First-principles data

MgHgGe2P4 (I-4, tetragonal) by AM05 → formation enthalpy -0.2 eV atom⁻¹
AuBO2 (Cc, monoclinic) by LDA (remark: doubtful: it includes the strain energy of another functional's geometry) → formation enthalpy -1.5 eV atom⁻¹